Task: estimate the PBE0-D3(BJ)//ωB97X-D3(BJ) result for the gas-phase dissociative electron attachment e⁻ + Ta(NtBu)(NH2)2 → Ta(NH2)2⁻ + NtBu (remark: not checked against measurements).
Answer: thermochemical threshold energy at 0 K 5.72 eV

Task: estimate the B2GP-PLYP-D3(BJ)//ωB97X-D3(BJ) result for gaseous Cp⁺ (triplet, cation of: cyclopentadienyl radical) (remark: the singlet is spin-contaminated, so the true gap is probably about twice this).
Answer: electronic energy of the singlet relative to the triplet 0.35 eV

Q: What does LAK on r2SCAN geometries give for an In atom (bonded to 6 O at 2.09 to 2.31 Å) in In-Ga-Zn oxide (amorphous, 1:1:2 metal atomic ratio) (pristine structure from quench run 3) (remark: such values missed their lab check, which had only other elements; a learned potential made the glass)?
A: The quadrupole coupling C_Q of ¹¹⁵In is -204 MHz.

Task: estimate the r2SCAN+rVV10 result for the reaction N-H* + SiMe2(NMe2)2 → N-SiMe2(NMe2)* + HNMe2 (SiMe2(NMe2)2 = bis(dimethylamino)dimethylsilane) on amorphous Si3N4 with 4.3 NH2 and 4.3 NH per nm² (1.16 nm² cell) (remark: one patch of a glass that a learned potential made; the slab has a lower form).
Answer: Bader charge of the reacting H atom at the transition state 0.50 e and Bader charge of the reacting Si atom at the transition state 3.03 e

Q: What does HSE06 on r2SCAN+rVV10 geometries give for perovskite-type CaTiO3 with 1 Ti and 1 vacancy, both on the Ca sublattice, per 8 formula units (stress-free orthorhombic cell (Pmm2), most stable ordering examined) (remark: not checked against measurements)?
A: The calculated band gap is 3.84 eV.

Q: What does ωB97M(2) with measured sublimation enthalpies and rev-vdW-DF2's formation energy of the solid give for the reaction Sc(acac)3(g) + 3 [AlCl3]2(g) + 6 H2(g) → Al3Sc(s) + 3 Al(acac)Cl2(g) + 12 HCl(g) (acac: acetylacetonate) (remark: the same calculation in ωB97M-V missed its lab check)?
A: The reaction enthalpy at 298 K is 13.64 eV.

Q: What does r2SCAN give for orthorhombic antipolar HfO2 (space group No. 61, Pbca) containing nickel on 3.12% of its cation sites and charge-balancing oxygen vacancies on 1.56% of its O sites (cell and ions relaxed to zero stress, single Hf31NiO63 SQS cell) (remark: not checked against measurements)?
A: The calculated band gap (counting any defect levels) is 2.59 eV.

Q: What does LAK on r2SCAN geometries give for a Zn atom (neighbours O at 1.95, 1.96 and 2.01 Å; H at 1.64 Å; nearest metal Ga at 2.83 Å; 1.64 Å from the defect) at interstitial H (charge -1; as H on metal; nearest metals Zn at 1.7 Å, Ga at 1.7 Å, Ga at 3.1 Å, In at 3.4 Å and In at 3.4 Å) in amorphous InGaZnO4 (remark: such values missed their lab check; a learned potential made the glass; usually not the lowest form at this charge; includes a lasting rearrangement of the glass)?
A: The quadrupole coupling C_Q of ⁶⁷Zn is 21.1 MHz and the field-gradient asymmetry η is 0.72.

Task: estimate the HSE06 result for V_O with H and F added, near the amorphous HfO2/amorphous In2O3 interface (distance from interface 1 into the amorphous HfO2: 0.0 Å) (remark: one site in one model; shallow levels aren't counted).
Answer: stable charge across the gap of amorphous In2O3 2 e

Task: estimate the r2SCAN+rVV10 result for the etch step (*Si)SiH2F + HCl(g) → *SiH + SiH2ClF(g) (HCl breaking the last Si-Si back bond) on Si(111) with one H bonded to every outermost Si atom (cell area 1.15 nm²).
Answer: length of the new Si-H bond in the product 1.50 Å

Q: What does LAK give for SrPtIn4 (#63) (r2SCAN-optimized geometry with lattice parameters a < c < b)?
A: The mean Fermi velocity is 8.76 ×10⁵ m/s.

Q: What does LAK on r2SCAN geometries give for an In atom (bonded to 6 O at 2.05 to 2.32 Å) in amorphous In-Ga-Zn oxide (In:Ga:Zn = 10:1:1) (defect-free, quenched sample 1) (remark: such values missed their lab check, which had only other elements; a learned potential made the glass)?
A: The quadrupole coupling C_Q of ¹¹⁵In is -182 MHz.

Task: estimate the r2SCAN on HSE06 geometries result for the (Va_C + Va_C) complex in 4H-SiC (#186) (4H polytype, charge +1, spin 1/2, on the hexagonal site of C and the quasi-cubic site of C, about Cs symmetry, nucleus: C with 4 Si at 1.86 to 1.90 Å, 1.86 Å from the atom with the most spin, mean of 2 alike).
Answer: net spin on the atom (in its Voronoi cell) 0.056 electrons

Task: estimate the rev-vdW-DF2 result for the reaction Me-amd* + HI* → HMe-amd* + I* on Ir(111) (HMe-amd: N,N'-dimethylacetamidine, Me-amd: N,N'-dimethylacetamidinate) (remark: not checked against measurements).
Answer: reaction energy (each species adsorbed separately) -1.65 eV

Q: What does rev-vdW-DF2 give for H2O on O/Mo(110) at an O precoverage of 8.0 atoms/nm² (A = 1.12 nm²) (remark: this method missed its lab check on clean surfaces)?
A: The adsorption energy (negative if bound) is -0.79 eV and the change in adsorption energy from the clean surface (positive if weaker) is -0.10 eV.

Q: What does PBEsol (partly with r2SCAN force constants) + T-matrix and Boltzmann transport give for the Si_Be defect in wurtzite BeO (uncharged defects, concentration 1×10^20 cm^-3) (remark: the same calculation in r2SCAN missed its lab check; rough, as a distortion around the defect is nearly unstable)?
A: The mean phonon-defect scattering rate from the mass change alone (3 THz) is 0.28 ns⁻¹, the mean phonon-defect scattering rate from the mass change alone (4 THz) is 1.0 ns⁻¹, the mean phonon-defect scattering rate from the mass change alone (6 THz) is 8.9 ns⁻¹, the mean phonon-defect scattering rate from the mass change alone (8 THz) is 62 ns⁻¹, the mean phonon-defect scattering rate from the mass change alone (12 THz) is 48 ns⁻¹ and the mean phonon-defect scattering rate from the mass change alone (16 THz) is 75 ns⁻¹.

Task: estimate the r2SCAN result for interstitial H in a non-crystalline In-Ga-Zn mixed oxide (In:Ga:Zn = 2:1:2 by moles of metal) (161-atom model no. 1) (remark: a learned potential made the glass; not checked against measurements; the RPA puts such levels lower in energy; the trap may ionise in a larger cell).
Answer: transition level below conduction band (+1/-1, between each charge's most stable site) -0.88 eV

Q: What does TASK give for LiCu2Ge (#225) (remark: not checked against measurements)?
A: The ballistic conductance per area (across the (001) plane) is 0.806 ×10¹⁵ S/m², the ballistic conductance per area (across the (110) plane) is 0.788 ×10¹⁵ S/m², the ballistic conductance per area (across the (111) plane) is 0.806 ×10¹⁵ S/m² and the ballistic conductance per area (mean over all planes) is 0.799 ×10¹⁵ S/m².

Task: estimate the r2SCAN result for the CsCl-type RuAl(110) / about 10 Å of melt-quenched Ta3SiN2 / CsCl-type RuAl(110) junction (mean of 3 small samples, listed from the bottom up, close-packed rows parallel) (remark: this method missed its lab check; a learned potential made the glass; it has moments that may be an artifact).
Answer: rigid work of separation (at the weakest rigid cut) 4.31 J/m² and relaxed work of separation (at the weakest rigid cut) 3.07 J/m²

Task: estimate the r2SCAN+rVV10 on rev-vdW-DF2 geometries result for an ordered monolayer of the thiol C12H26S (R-SH → RS* + H*, R = dodecyl, H* on a surface anion) on bare rutile TiO2(110) (areal density 3.49 nm⁻², 2-molecule supercell) (remark: not checked against measurements; sensitive to the slab's thickness; protons moved, so the layer isn't quite the equation's product).
Answer: reaction energy per molecule (from the uncoated surface and the gas, negative if favourable) -1.93 eV

Task: estimate the HSE06 result for Zn on Ge's site in free-standing monolayer GeS (puckered) (remark: a lower bound, as the guest's own compounds aren't counted; not checked against measurements).
Answer: formation energy when neutral (Ge-rich, with Zn from hcp Zn) -0.74 eV and formation energy when neutral (S-rich, with Zn from hcp Zn) -1.19 eV

Q: What does B2GP-PLYP-D3(BJ)//ωB97X-D3(BJ) give for MoBr(CO)2⁻ formation by electron attachment to gas-phase MoBr2(CO)2 with loss of a neutral bromine atom (remark: not checked against measurements)?
A: The thermochemical threshold energy at 0 K is 0.82 eV.

Task: estimate the CCSD(T)//ωB97X-D3(BJ) result for the gas-phase dissociative ionization e⁻ + GaHMe2 → GaMe2 + H⁺ + 2 e⁻ (remark: not checked against measurements).
Answer: thermochemical threshold energy at 0 K 17.06 eV

Task: estimate the HSE06 result for the F_O defect in corundum (Al2O3) (charge state +1).
Answer: distance from F to Al (the 2 nearest Al) 1.94 Å, stretching force constant between F and Al (the 2 nearest Al) 1.3 eV/Å², distance from F to Al (the 3rd to 4th nearest Al) 2.18 Å and stretching force constant between F and Al (the 3rd to 4th nearest Al) -1.7 eV/Å²

Q: What does optB88-vdW on rev-vdW-DF2 geometries give for an ordered monolayer of the thiol C4H10S (R-SH → RS* + H*, R = butyl, H* on a surface anion) on bare wurtzite ZnO(10-10) (areal density 4.47 nm⁻², 3-molecule supercell) (remark: this kind of calculation missed its lab check; such changes were mostly too negative)?
A: The change in work function on coating (the step in the vacuum level, with no band bending) is -0.71 eV.

Task: estimate the r2SCAN+rVV10 result for a C atom (in C4H12N2Sn; bonded to 3 H and N; C-N 1.44 Å) of the adsorbed product of the step O-Sn(NMe2)3* + H → O-Sn(NMe2)2* + HNMe2 (earlier: Sn(NMe2)4 binds at O-H and loses NMe2 as HNMe2) on silanol-terminated SiO2 (α-cristobalite, (101) face) with 4.9 single ≡Si–OH sites per nm² (adsorbate coverage of 0.61 per nm²) (remark: the product may have lower forms).
Answer: shortest bond length C-H 1.09 Å, longest bond length C-H 1.10 Å and height above the adsorbate-free surface's top heavy atom 3.8 Å

Q: What does LAK + Boltzmann transport with a constant mean free path give for Pd3B (#62) (r²SCAN geometry, c < a < b setting) (remark: the same calculation in r2SCAN missed its lab check)?
A: The ordinary weak-field Hall coefficient at 295 K (negative if electron-like) (field along a) is 0.245 ×10⁻¹⁰ m³/C, the ordinary weak-field Hall coefficient at 295 K (negative if electron-like) (field along b) is 0.731 ×10⁻¹⁰ m³/C, the ordinary weak-field Hall coefficient at 295 K (negative if electron-like) (field along c) is -4.85 ×10⁻¹⁰ m³/C and the ordinary weak-field Hall coefficient at 295 K (negative if electron-like) (averaged over directions) is -1.29 ×10⁻¹⁰ m³/C.

Q: What does ωB97M-V//ωB97X-D3(BJ) give for dissociative electron ionisation of an isolated BiF2 molecule into BiF⁺, atomic fluorine and 2 outgoing electrons (remark: not checked against measurements)?
A: The thermochemical threshold energy at 0 K is 12.15 eV.

Task: estimate the detailed balance with unit sticking on rev-vdW-DF2 result for BH2OC(CH3)(CHC(CH3)(O)) adsorbed on Ru(10-11) (remark: this method missed its lab check on binding energies; some starts fell apart, so it may be short-lived).
Answer: log10 of the desorption rate constant in s⁻¹ (200 °C) -13.1, log10 of the desorption rate constant in s⁻¹ (300 °C) -7.5 and log10 of the desorption rate constant in s⁻¹ (400 °C) -3.6

Task: estimate the r2SCAN+rVV10 result for a C atom (in C4F4; bonded to F and C, and to O of the surface) of reacted hexafluorobutadiene (split into C4F4 (on O and Zr) and 2 × F (on Zr)) on bare monoclinic ZrO2(-111) (coverage 0.75 per nm²) (remark: other products may be lower).
Answer: bond length C-F 1.30 Å, bond length C-C 1.44 Å, bond length C-O (to the surface) 1.23 Å and height above the adsorbate-free surface's top heavy atom 1.4 Å

Q: What does PBEsol + Boltzmann transport give for tungsten (110) surface (bcc) with one chemisorbed or physisorbed aluminum atom per cell (periodic surface cell of 114 Å²) (remark: the same calculation in r2SCAN missed its lab check)?
A: The diffuseness 1 - p of electron scattering (share of drift momentum lost, 0 if specular) is 0.311, the added resistivity times thickness per surface of a thick film (averaged over current directions) is 4.18 μΩ cm nm, the added resistivity times thickness per surface of a thick film (current along [001]) is 5.10 μΩ cm nm, the added resistivity times thickness per surface of a thick film (current along [1-10]) is 3.26 μΩ cm nm, the diffuse-scattering cross-section per defect is 28.6 Å² and the rise in resistivity times thickness over the clean surface's, scaled to one defect per nm² is 3.84 μΩ cm nm.

Q: What does ωB97X-D3(BJ) give for gaseous SiMe(NMe2)3 (name: tris(dimethylamino)(methyl)silane)?
A: The zero-point energy is 7.821 eV.